First-principles data

LAK on r2SCAN geometries gives an O atom (bonded to 1 In and 2 Zn; to 2 In and 2 Zn without the defect; 2.51 Å from the defect) at an O vacancy holding one H (charge -1; as H on metal; the missing O was bonded to 1 In, 1 Ga and 1 Zn; nearest metals Zn at 1.8 Å, In at 1.8 Å, In at 2.8 Å, In at 2.9 Å and Ga at 3.1 Å) in a-In–Ga–Zn–O with cation ratio In:Ga:Zn = 4:2:3 (remark: such values missed their lab check; a learned potential made the glass; metals trap two of the electrons, and in HSE06 such forms are almost never as stable as charge +1) a C_Q(¹⁷O) of -3.04 MHz.
PBEsol on HSE06 geometries gives F at the O position in zircon-type hafnium orthosilicate (charge 0, spin 1/2, about Cs symmetry, nucleus: F with 2 Hf at 2.09 to 2.24 Å and 1 O at 2.39 Å, part of the defect, 2.56 Å from the atom with the most spin) (remark: this charge is never the stable one) an atomic spin population (Voronoi partitioning) of 0.000 electrons.
transition-state theory on rev-vdW-DF2//r2SCAN+rVV10 gives the reaction N-H* + RuCp2 → N-Ru(C5H5)* + CpH (RuCp2 = bis(cyclopentadienyl)ruthenium) on NH2/NH3-terminated AlN(0001), with NH2 on 3/4 and NH3 on 1/4 of the topmost Al atoms (1.00 nm² surface unit cell, gas-phase pressure of 10 Pa) (remark: this method missed its lab check on sticking probabilities; the polar slab has an unscreened field) an Arrhenius activation energy of the reaction from the adsorbed state at 250 °C of 3.39 eV, a log10 of the rate constant from the adsorbed state in s⁻¹ at 250 °C of -19.8, a log10(k_rev/s⁻¹) at 250 °C of 12.8 and a log10 of the fraction of impinging molecules that react at 250 °C of -32.6.
BEEF-vdW on rev-vdW-DF2 geometries gives an ordered monolayer of the alcohol C4H10O (R-OH → RO* + ½ H2, R = butyl) on bare W(110) (4.72 molecules per nm², 1 per cell) (remark: this kind of calculation missed its lab check; such changes were mostly too negative) a coating-induced work function change of -2.41 eV.
DFT (LDA) predicts that HfO2:Sc (18.8 cat%) in the monoclinic P21/c phase with compensating V_O on 4.69% of sites (σ = 0, single SQS configuration, Hf26Sc6O61) (remark: not checked against measurements) has an ε∞ (mean) of 4.85.
HISS predicts that a silicon dangling bond with three oxygen neighbors close to the interface of nitrided SiO2 with Si(001) (at a depth of 5.9 Å in amorphous SiO2 from interface 1) (remark: one site in one model; the same calculation in HSE06 missed its lab check) has a U_eff = E(q+1) + E(q−1) − 2E(q) at q = 0 of 1.86 eV.
transition-state theory on rev-vdW-DF2//r2SCAN+rVV10 predicts that tetraisopropoxohafnium adsorbed on a full inhibitor layer of aniline (bound by aniline → C6H6N* + ½ H2; 1.9 per nm²) on bare Ru(0001) slab (1.57 nm² surface unit cell, gas-phase pressure of 10 Pa) (remark: not checked against measurements; with estimated vibrations) has a log10 of the fractional coverage of physisorbed or chemisorbed intact molecules in equilibrium with the gas at 250 °C, not counting reactions of -1.0.
r2SCAN on PBEsol geometries gives Cl randomly substituted for N in hexagonal tantalum mononitride (#187) (11.8 defects per 100 lattice sites, i.e. 24% of the N sublattice) (remark: the lattice partly rebuilt itself on relaxing; a cell changed shape, which a film might not allow; not fully relaxed) an approximate Ta share of the projected DOS at the Fermi level of 92 %, an approximate N share of the projected DOS at the Fermi level of 6 % and an approximate Cl share of the projected DOS at the Fermi level of 2 %.
r2SCAN+rVV10 gives tetragonal HfO2:Al,V (P42/nmc, 3.12% Al and 3.12% V relative to all cations) (σ = 0, single SQS configuration, Hf30AlVO64) (remark: the tetragonal cell is distorted, and is tetragonal only on average) a ρ of 10.174 g/cm3 and an effective polar phonon wavenumber of 204 cm-1.
HSE06 on r2SCAN geometries gives a Zn atom (bonded to 4 O; 3.97 Å from the defect) at an O vacancy (charge 0; the missing O was bonded to 1 Ga and 2 Zn; nearest metals Zn at 1.7 Å, Ga at 1.9 Å, Zn at 2.5 Å, Zn at 3.3 Å and Ga at 3.8 Å) in reduced-density amorphous InGaZnO4 (ρ = 5.53 g cm⁻³) (remark: such values missed their lab check; a learned potential made the glass; it may ionize in a larger cell) a ⁶⁷Zn NMR quadrupolar coupling parameter C_Q of -22.1 MHz.
ωB97M-V gives the gas-phase reaction Ta(OtBu)5 → Ta(OH)(OtBu)4 + Me2C=CH2 (remark: not checked against measurements) an enthalpy of activation at 298 K (one step) of 199.8 kJ mol⁻¹, a Δ‡G (one step, 298 K, 1 bar) of 200 kJ mol⁻¹, a Δ‡G (one step, 500 K, 1 bar) of 200 kJ mol⁻¹, a Δ‡G (one step, 700 K, 1 bar) of 199 kJ mol⁻¹ and an entropy change from reactants to transition state at 298 K and 1 bar, one step of -1 J/(mol K).
r2SCAN+rVV10 predicts that atomic Cl adsorbed on amorphous HfO2 with 6.7 F per nm² (surface coverage 0.84 /nm²) (remark: not checked against measurements; one small patch, and a learned potential made the glass; the surface is metastable, as it has a lower form) has an adsorption energy, negative when adsorption is favourable of -1.40 eV and an adsorption energy per half Cl2 molecule consumed, free Cl2 as reference of -0.09 eV.